Computed values

- Bi6O12Po (#148): DFT (r2SCAN) modulus of rigidity 28 GPa, elastic modulus (E) 74 GPa
- Co2K2O5 (#64): r2SCAN+U+rVV10 modulus of rigidity 13 GPa, elastic modulus (E) 35 GPa
- Ca2O8Sb2Zn (#12): r2SCAN+rVV10 modulus of rigidity 48 GPa, elastic modulus (E) 127 GPa
- GaTc2Ti (#225): DFT (PBEsol) modulus of rigidity 68 GPa, elastic modulus (E) 186 GPa
- In3AlP4 (I-42m): DFT (r2SCAN) modulus of rigidity 38 GPa, elastic modulus (E) 97 GPa
- Rb2O2 (Immm): DFT (r2SCAN) modulus of rigidity 11 GPa, elastic modulus (E) 29 GPa
- O12Sr4Ta3V (#88): DFT (r2SCAN) modulus of rigidity 88 GPa, elastic modulus (E) 224 GPa
- AlMo2N3Ti3 (#123): DFT (r2SCAN) modulus of rigidity 131 GPa, elastic modulus (E) 333 GPa
- Li2O2Ti (#160): DFT (r2SCAN) modulus of rigidity 99 GPa, elastic modulus (E) 232 GPa
- Hf5N4Zr (#12): DFT (r2SCAN) modulus of rigidity 109 GPa, elastic modulus (E) 279 GPa
- Ge2OSi6Y (#166): DFT (r2SCAN) modulus of rigidity 66 GPa, elastic modulus (E) 162 GPa
- IrLu6O12 (#148): DFT (r2SCAN) modulus of rigidity 74 GPa, elastic modulus (E) 193 GPa
- Bi4Pb7Se2Te11 (#164): r2SCAN+rVV10 modulus of rigidity 22 GPa, elastic modulus (E) 56 GPa
- H5HoNiSr (#57): DFT (r2SCAN) modulus of rigidity 39 GPa, elastic modulus (E) 98 GPa
- Cu4LiSn (#216): DFT (r2SCAN) modulus of rigidity 34 GPa, elastic modulus (E) 93 GPa
- AlHf2Mn2N5 (#160): DFT (r2SCAN) modulus of rigidity 92 GPa, elastic modulus (E) 238 GPa
- MoNaO3 (#2): DFT (r2SCAN) modulus of rigidity 35 GPa, elastic modulus (E) 91 GPa
- Ru2B (P63/mmc): DFT (r2SCAN) modulus of rigidity 160 GPa, elastic modulus (E) 412 GPa
- Hf3Se5Te (#157): r2SCAN+D4 modulus of rigidity 20 GPa, elastic modulus (E) 49 GPa
- C2ScV (#187): DFT (r2SCAN) modulus of rigidity 146 GPa, elastic modulus (E) 355 GPa
- Ni2(AsO4)F (Cc): r2SCAN+U modulus of rigidity 51 GPa, elastic modulus (E) 135 GPa
- LiAlSe2 (lithium aluminum diselenide) (#122): r2SCAN+rVV10 modulus of rigidity 20 GPa, elastic modulus (E) 51 GPa
- Ir3Ti2Zr3 (#193): DFT (PBEsol) modulus of rigidity 55 GPa, elastic modulus (E) 149 GPa
- Mo2Tc (#139): DFT (r2SCAN) modulus of rigidity 121 GPa, elastic modulus (E) 318 GPa